Simulation summary

crystal	system	method	remark	result
hydroxylated (1-102) surface of α-Al₂O₃ with OH coverages of 4.1 nm⁻² (terminal) and 4.1 nm⁻² (bridging)	C atom (in C2H5S; bonded to 3 H and C) of reacted EtSH (split into C2H5S (on Al) and H (on O)), areal coverage of 0.82 per square nanometer	r²SCAN on r²SCAN+rVV10 geometries	other products may be lower	ground-state q_Bader(C) 0.11 e; C Bader charge (core-hole state, incl. hole charge) -1.11 e; gain in QTAIM electron population of the adsorbate due to the core hole (exaggerates the charge transfer) 0.12
clean InSb(110)	neutral Zn atom on In's site, 1.80 nm² cell	r²SCAN+rVV10	-	top-layer Zn Bader charge 0.30 e; Bader charge of Zn in the first subsurface layer 0.32 e; q(Zn) from Bader partitioning, layer 3 0.34 e; net Bader charge of the zinc atom in the fourth atomic layer 0.36 e; net atomic charge of Zn from Bader analysis, sixth layer 0.36 e
otherwise clean Si(001)-2×1 with one C atom replacing the atom at the nearest equivalent top site not bonded to the site	reaction SiH3* → SiH2* + H* (decomposition of an adsorbed fragment; the group's H moves to a surface Si atom that is three or more bonds from its site) at the two atoms of one dimer (Si-SiH3 and Si-H), 2.36 nm² supercell	r²SCAN+rVV10	this method missed its lab check on barriers; a bare dimer is flat rather than buckled in some state; a lower path may exist; a spin crossing wasn't calculated; a structure isn't fully relaxed; its electronic state is in doubt	reaction barrier 0.90 eV; energy barrier of the reverse step 0.40 eV
gaseous Cr(CO)4(N2)	name: tetracarbonyl(dinitrogen)chromium	ωB97X-D3(BJ)	-	ZPE correction 1.152 eV